Simulation summary

ordered BaZn0.25Cd0.75OS in Cm / BLYP (remark: doubtful: it includes the strain energy of another functional's geometry) / enthalpy of formation: -1.89 eV atom⁻¹
Ba3O2 in I41md / HSE06 (remark: doubtful: it includes the strain energy of another functional's geometry) / enthalpy of formation: -2.07 eV atom⁻¹